We ran r2SCAN+rVV10 on a free-standing (101) film of 6 cation layers cut from tetragonal (P42/nmc) HfO2 (indexed on a 3.6 × 3.6 × 5.2 Å cell, bare, doped with 2 Nd for Hf and 1 O vacancy per 45 Å² cell, dopants in the outermost cation layer) (remark: not checked against measurements; the doped film is only metastable) and found that its solution energy (taking up hexagonal Nd2O3 and giving off monoclinic HfO2) is -1.079 eV per Nd and its change on doping in the vacuum-level step (face near the dopants minus far face) is -0.31 eV.
We ran PBE0-D3(BJ)//ωB97X-D3(BJ) on the reaction SiF₃(NCO)(g) → SiF₂(NCO)(g) + F(g) (remark: not checked against measurements) and found that its bond dissociation energy at 0 K is 6.73 eV.
We ran PBE0-D3(BJ)//ωB97X-D3(BJ) on bond scission in a free Hf(NCO) molecule yielding Hf and NCO (remark: not checked against measurements; an atom's spin-orbit lowering may be too small) and found that its bond dissociation energy at 0 K is 5.24 eV.
When a nitrogen antisite on the gallium site in gallium nitride (charge +2, Cs symmetry, local vibrational mode: the 2nd highest of 7) is calculated with DFT (r2SCAN), the isotope shift of the harmonic wavenumber (¹⁵N in place of ¹⁴N at the defect's N) is -20.2 cm-1 and the isotope shift of the harmonic wavenumber (¹⁵N in place of ¹⁴N at an N 1.30 Å from the defect's N) is -5.9 cm-1.
We ran HSE06-D3(BJ)//r2SCAN+rVV10 on the reaction GaCl* + F* + HCl(g) → GaCl2* + HF(g) at a top Ga atom (originally bonded to 5 F) on fivefold site on the (01-12) surface of GaF₃ (2.01 nm² cell) (remark: not checked against measurements; a state may be metastable) and found that its reaction energy of the ligand's uptake is 0.16 eV.
When an O atom (neighbours Ga at 1.86 Å (which has 3 O), Ga at 1.86 Å (5 O), Ga at 2.00 Å (6 O); 2.69 Å from the defect) at an O vacancy (charge +1; the missing O was bonded to 3 Ga; nearest metals Ga at 1.7 Å, Ga at 1.9 Å, Ga at 2.1 Å, Ga at 2.8 Å and Zn at 3.1 Å) in amorphous Ga-Zn mixed oxide with a molar Ga-to-Zn ratio of 5:1 is calculated with HSE06 on r2SCAN geometries (remark: a learned potential made the glass; this form is never the stable one in HSE06), the net s spin on the atom (in its PAW sphere) is 0.006 electrons and the net p spin on the atom (in its PAW sphere) is 0.032 electrons.
When wurtzite-type AlN with beryllium substituted on 25% and tin on 25% of the cation sites (stress-free, one quasi-random Al24Be12Sn12N48 cell) is calculated with DFT (LDA) (remark: not checked against measurements), the lattice constant a is 3.120 Å and the lattice constant c is 4.999 Å.
We ran ωB97M-V//r2SCAN+rVV10 on the reaction OH* + aniline → NHPh* + H2O on methylated amorphous SiO₂ with 2.8 Si-CH₃/nm² and 1.4 OH/nm² (model of SiOCH) (1.45 nm² cell) (remark: not checked against measurements; one patch of a glass that a learned potential made; the slab may have a lower form) and found that its reaction energy (from the separated reactants to the adsorbed products) is -0.31 eV, its reaction energy (from the separated reactants to the separated products) is 0.11 eV and its desorption energy of the gaseous product is 0.41 eV.
When the reaction MoO2Cl2 → MoO2Cl* + Cl* at a full inhibitor layer of benzotriazole (bound by benzotriazole → C6H4N3* + ½ H2; 5.0 per nm²) on bare TiN(100) (1.78 nm² cell) is calculated with r2SCAN+rVV10 (remark: not checked against measurements), the reaction energy (from the separated reactants to the adsorbed products) is 0.63 eV.
When adsorbed AlCl₃ on a hydroxylated wurtzite ZnO(10-10) slab with 3.0 terminal OH, 3.0 bridging OH and 3.0 H₂O per square nanometre (coverage 0.75 per nm², intact) is calculated with RPA+rSE@PBEsol//r2SCAN+rVV10 (remark: not checked against measurements; counts from the monomer, though the vapour can be largely dimers; a bond of the surface opens), the adsorption energy (negative if bound) is -2.53 eV.
When an O atom (bonded to 1 In, 1 Ga and 1 Zn; 3.10 Å from the defect) at an O vacancy (charge 0; the missing O was bonded to 2 In and 1 Ga; nearest metals In at 2.4 Å, In at 2.5 Å, Ga at 3.1 Å, Ga at 3.4 Å and In at 3.5 Å) in underdense amorphous InGaZnO₄ of density 5.24 g/cm³ is calculated with DFT (r2SCAN) (remark: such values missed their lab check; a learned potential made the glass), the quadrupole coupling C_Q of ¹⁷O is 5.35 MHz and the field-gradient asymmetry η is 0.25.
We ran DFT (r2SCAN) on nitrogen vacancy near the Al₂O₃/GaN(0001) interface (3.5 Å into the GaN from interface 2, the N face, (000-1), of GaN against Al2O3, at a site bonded to 4 Ga) (remark: one site in one model; not converged with the cell's size; the same calculation in HSE06 missed its lab check) and found that its transition level above valence band of GaN (+3/+1) is 0.09 eV.
We ran r2SCAN+rVV10 on the reaction Si-O + H2O → Si-OH + H-O of one molecule with one Si-O bond in amorphous Na2Si2O5 (at one 1.56 Å bond picked as typical, with the attacked Si bonded to 4 O, and the leaving O to 1 Si and 3 Na at angles of 112°, 113° and 144° to the bond, with the molecule beside it, before it reacts) (remark: a learned potential made the glass; other bonds change too) and found that its distance from the attacked Si to the leaving O is 1.56 Å, its distance from the attacked Si to the molecule's O is 4.91 Å, its distance from the molecule's O to the transferred H is 0.98 Å and its distance from the leaving O to the transferred H is 3.10 Å.
We ran B2GP-PLYP-D3(BJ)//ωB97X-D3(BJ) on the gas-phase dissociative ionization e⁻ + HfCp2(OH)2 → HfCp(OH)2 + Cp⁺ + 2 e⁻ (remark: not checked against measurements) and found that its thermochemical threshold energy at 0 K is 12.02 eV.
We ran harmonic transition-state theory on RPBE//rev-vdW-DF2 on the reaction SiClF₃* → SiF₃* + Cl* on Ru/Si-terminated CsCl-type RuSi(110) and found that its log10 of the backward rate constant in s⁻¹ (300 °C, per site at unit coverages) is 0.6 and its log10 of the reaction probability per collision from the gas (300 °C) is -14.2.
We ran optB88-vdW//r2SCAN+rVV10 on the reaction Ru(EtCp)2 → C14H17Ru* + H* (by C-H scission, and then H2O leaves to the gas; Ru(EtCp)2 = bis(ethylcyclopentadienyl)ruthenium) at a full inhibitor layer of (dimethylamino)trimethylsilane (bound by SiMe3(NMe2) + H* → SiC3H9* + C2H7N; 2.8 per nm²) on Cu2O(100) with 5.6 bridging OH per nm² (a model of copper's native oxide) (1.43 nm² cell) (remark: not checked against measurements; a higher saddle may lie on the way; a surface atom is drawn up, over an unknown barrier; an unconfirmed saddle) and found that its transition-state energy (relative to the separated reactants) is 2.16 eV, its activation barrier (from the adsorbed state) is 3.07 eV and its shift of the transition-state energy by the inhibitor (inhibited less uninhibited surface, each at its best site) is 1.68 eV.
When a 4-atom Pt cluster on Ru(0001) (lowest form found, unreacted with the surface) is calculated with DFT (PBEsol) (remark: the same calculation in r2SCAN+rVV10 missed its lab check; a larger cell may hold a lower, longer shape), the binding energy per atom against isolated adatoms (positive if bound) is 0.32 eV, the energy to detach one atom as an isolated adatom is 0.34 eV, the energy per atom relative to the bulk metal is 0.26 eV and the energy to split into adsorbed clusters of 2 and 2 atoms is 0.67 eV.
When neutral Ga–Sb bond hydrolysis in GaCl₂(H₂O)–SbH₂ (GaSb cluster model) in water (3 further explicit waters, in pure water, hydrolysis) is calculated with ωB97M-V/SMD//B3LYP-D4 (remark: this method missed its lab check; includes the metal's uptake of water; the metal may hold too few waters), the Gibbs energy of the reactant complex relative to the separated reactants (25 °C) is -2.8 kJ/mol, the Gibbs energy of the first transition state relative to the separated reactants (H transfer, 25 °C) is 93.3 kJ/mol, the Gibbs energy of the intermediate relative to the separated reactants (with the bond whole and no new group other than water on the metal, 25 °C) is 58.3 kJ/mol, the Gibbs energy of the second transition state relative to the separated reactants (Ga-Sb breaks, 25 °C) is 68.2 kJ/mol and the Gibbs energy of the product complex relative to the separated reactants (25 °C) is 11.9 kJ/mol.
When one CO2 molecule in amorphous Si₄₆N₃₂C₂₆H₂₈ (SiCN:H, [H] = 21 at.%) (at one cell's lowest site, centred 1.59 Å from the nearest atom of the undisturbed glass, closest contact O to H 1.94 Å) is calculated with r2SCAN on r2SCAN+rVV10 geometries (remark: not checked against measurements; the glass is a bond-switching model; for the intact gas, which may also react with the glass), the solution energy (from the free gas, negative if bound) is 0.86 eV.
We ran r2SCAN on HSE06 geometries on an arsenic dopant on an aluminum site in aluminum nitride (charge -1, spin 1/2, about Cs symmetry, nucleus: Al with 4 N at 1.89 to 1.90 Å, 2.81 Å from the atom with the most spin, mean of 2 alike) (remark: this charge is never the stable one; the isotropic part lacks core polarization) and found that its isotropic ²⁷Al hyperfine coupling a is -3.53 MHz and its axial ²⁷Al hyperfine coupling b (A∥ = a + 2b) is 1.94 MHz.
When a C atom (in C2H6N; bonded to 3 H and N; one of 6 alike) of reacted Sn(NMe2)4 (split into C2H6NSn (on Si and Ti), 2 × C2H6N (on Ti) and C2H6N (on Si)) on bare (001) surface of C54-TiSi₂ (coverage 0.64 per nm²) is calculated with r2SCAN on r2SCAN+rVV10 geometries (remark: the thin slab distorts; the surface is metastable, as it has a lower form; other products may be lower), the Bader charge of C (ground state) is 0.36 e, the Bader charge of C (with the core hole, counting its charge) is -0.78 e, the adsorbate's gain of Bader electrons with the core hole (which overstates the charge transfer) is 0.53 and the range of the initial-state C 1s shifts over the like atoms (highest less lowest) is 0.60 eV.
When a Mo atom (in C5MoO5; bonded to 5 C, and to 4 W of the surface) of reacted Mo(CO)6 (split into C5MoO5 (on W) and CO (on W)) on bare W(110) (coverage 0.88 per nm²) is calculated with r2SCAN ΔSCF on r2SCAN+rVV10 geometries (remark: not checked against measurements; other products may be lower; less sure for a transition metal in a compound), the core-level Mo 3d5/2 binding-energy shift (relative to Mo bonded to 6 C in gaseous hexacarbonylmolybdenum, after adding the adsorbate-free surface's work function) is -2.23 eV, the initial-state part of the Mo 3d5/2 shift (relative to Mo bonded to 6 C in gaseous hexacarbonylmolybdenum, after adding the adsorbate-free surface's work function) is 0.38 eV and the final-state (screening) part of the Mo 3d5/2 shift (relative to Mo bonded to 6 C in gaseous hexacarbonylmolybdenum, after adding the adsorbate-free surface's work function) is -2.61 eV.
When the gas-phase reaction Br2 → 2 Br is calculated with rev-vdW-DF2//PBE0-D3(BJ) (remark: not checked against measurements), the reaction enthalpy at 298 K is 208.9 kJ/mol.
We ran DFT (r2SCAN) on a carbon dopant on an arsenic site in indium arsenide (charge -1) (remark: the host's gap nearly or wholly closes in this functional) and found that its stretching force constant between C and In (the 4 nearest In) is 6.5 eV/Å².